Simulation summary

| crystal | system | functional | remark | integrated p spin density inside the atomic PAW sphere [electrons] |
|---|---|---|---|---|
| alpha-quartz SiO2 | pair made of a C dopant on a Si site and a P dopant on a Si site, charge 0, spin 1/2, about C1 symmetry, nucleus: O with 1 C at 1.35 Å and 1 Si at 1.61 Å, 1.35 Å from the atom with the most spin | HSE06 hybrid DFT | this charge is never the stable one | 0.055 |